{"formula": "PdPTe", "sg": "Cm", "case": "(010) surface, 9.1 Å film", "xc": "PBEsol", "D(E) averaged from about 0.2 eV below to about 0.2 eV above EF [states/eV per atom]": 0.441}
{"formula": "Fe2Co5", "case": "film with its surfaces parallel to the (100) planes, approximately 8 Å thick, {310} in cubic notation, with titanium replacing the outermost iron", "xc": "RPBE", "remark": "doubtful", "D(E) averaged from about 0.2 eV below to about 0.2 eV above EF [states/eV per atom]": 1.198, "spin polarisation near the Fermi level [%]": -65.92, "largest local spin magnetic moment μ_spin [μ_B]": 2.459}
{"formula": "Ba2N", "sg": "R-3m, #166", "case": "(10-11) facet, 10.1 Å thick film", "xc": "AM05", "D(E) averaged from about 0.2 eV below to about 0.2 eV above EF [states/eV per atom]": 0.310}
{"formula": "SrCu2Ga", "sg": "R-3m", "case": "(11-20) surface, 4.2 Å film", "xc": "r2SCAN", "D(E) averaged from about 0.2 eV below to about 0.2 eV above EF [states/eV per atom]": 0.827}
{"formula": "L11 PtCu", "sg": "R-3m, #166", "case": "(11-20) facet, 9.6 Å thick film", "xc": "PBEsol", "D(E) averaged from about 0.2 eV below to about 0.2 eV above EF [states/eV per atom]": 0.570}
{"formula": "CoCuAl", "sg": "F-43m, #216", "case": "(110) facet, 3.9 Å thick film", "xc": "LDA", "D(E) averaged from about 0.2 eV below to about 0.2 eV above EF [states/eV per atom]": 0.984, "spin polarisation near the Fermi level [%]": -46.39, "largest local spin magnetic moment μ_spin [μ_B]": 0.585}
{"formula": "BaSi", "sg": "Cmcm", "xc": "r²SCAN+D3(BJ)", "D(E) averaged from about 0.2 eV below to about 0.2 eV above EF [states/eV per atom]": 0.239}
{"formula": "CoB", "sg": "Pnma, #62", "case": "(001) facet, 5.8 Å thick film", "xc": "AM05", "D(E) averaged from about 0.2 eV below to about 0.2 eV above EF [states/eV per atom]": 0.879}
{"formula": "Ce2O3", "case": "film with its surfaces parallel to the (0001) planes, ≈12 Å thick, O → Se substitution at the outermost O sites", "xc": "r2SCAN", "D(E) averaged from about 0.2 eV below to about 0.2 eV above EF [states/eV per atom]": 0.552, "spin polarisation near the Fermi level [%]": 92.22, "largest local spin magnetic moment μ_spin [μ_B]": 0.947}
{"formula": "NiAs-type SnCu", "xc": "LDA", "D(E) averaged from about 0.2 eV below to about 0.2 eV above EF [states/eV per atom]": 0.320, "mean Fermi speed [10⁵ m/s]": 11.68}
{"formula": "In", "case": "film with its surfaces parallel to the (001) planes, roughly 12 angstroms thick", "xc": "PBE", "D(E) averaged from about 0.2 eV below to about 0.2 eV above EF [states/eV per atom]": 0.540}
{"formula": "fcc Ru", "xc": "PBEsol", "D(E) averaged from about 0.2 eV below to about 0.2 eV above EF [states/eV per atom]": 1.090, "mean Fermi speed [10⁵ m/s]": 6.763}
{"formula": "TiTaO4", "sg": "Cmmm, #65", "xc": "PBEsol", "D(E) averaged from about 0.2 eV below to about 0.2 eV above EF [states/eV per atom]": 0.537, "spin polarisation near the Fermi level [%]": 38.24, "largest local spin magnetic moment μ_spin [μ_B]": 0.398}
{"formula": "NiSi", "sg": "Pmmn, #59", "case": "(001) facet, 18.7 Å thick film", "xc": "LDA", "D(E) averaged from about 0.2 eV below to about 0.2 eV above EF [states/eV per atom]": 0.358}
{"formula": "FeRh", "case": "film with its surfaces parallel to the (110) planes, ≈10 Å thick, Fe → Zr substitution at the outermost Fe sites", "xc": "PBEsol", "D(E) averaged from about 0.2 eV below to about 0.2 eV above EF [states/eV per atom]": 1.029, "spin polarisation near the Fermi level [%]": -40.56, "largest local spin magnetic moment μ_spin [μ_B]": 3.042}
{"formula": "TaN", "case": "film with its surfaces parallel to the (10-10) planes, roughly 8 angstroms thick", "xc": "r2SCAN", "D(E) averaged from about 0.2 eV below to about 0.2 eV above EF [states/eV per atom]": 0.380}
{"formula": "Fe4Co", "sg": "C2/m, #12", "xc": "RPBE", "remark": "doubtful", "D(E) averaged from about 0.2 eV below to about 0.2 eV above EF [states/eV per atom]": 1.632}
{"formula": "TaNb3V2C6", "sg": "C2/m", "case": "(100) surface, 4.6 Å film", "xc": "r2SCAN", "D(E) averaged from about 0.2 eV below to about 0.2 eV above EF [states/eV per atom]": 0.626}
{"formula": "ordered TaAs0.5P0.5", "sg": "Imm2, #44", "case": "(100) facet, 5.0 Å thick film", "xc": "PBEsol", "D(E) averaged from about 0.2 eV below to about 0.2 eV above EF [states/eV per atom]": 0.693}
{"formula": "Ti2Ag", "sg": "I4/mmm, #139", "case": "(001) facet, 12.1 Å thick film", "xc": "WC", "D(E) averaged from about 0.2 eV below to about 0.2 eV above EF [states/eV per atom]": 1.691}
{"formula": "HfZrN2", "sg": "P-6m2", "case": "(11-20) surface, 4.7 Å film", "xc": "r2SCAN", "D(E) averaged from about 0.2 eV below to about 0.2 eV above EF [states/eV per atom]": 0.635}
{"formula": "IrNiGeSi", "sg": "Pmn21, #31", "case": "(100) facet, 7.1 Å thick film", "xc": "WC", "D(E) averaged from about 0.2 eV below to about 0.2 eV above EF [states/eV per atom]": 0.540}
{"formula": "ZrTaS2Se2", "sg": "Pm", "xc": "r²SCAN+D3(BJ)", "D(E) averaged from about 0.2 eV below to about 0.2 eV above EF [states/eV per atom]": 0.362}
{"formula": "Co2NiSi6", "sg": "I4/mmm", "case": "(100) surface, 3.8 Å film", "xc": "PBEsol", "D(E) averaged from about 0.2 eV below to about 0.2 eV above EF [states/eV per atom]": 0.467}